LaZn₄ in Cmcm, No. 63 (element: Zn) was studied in r2SCAN meta-GGA, where its binding energy of the most easily removed Zn atom equals 0.96 eV, its Zn extraction potential at the weakest-binding occupied site equals 0.48 V, its decrease in cell volume on removing the least strongly bound Zn atom equals 20.3 Å3 and its change in total magnetization of the cell upon extraction of one zinc atom equals 0.00 μ_B.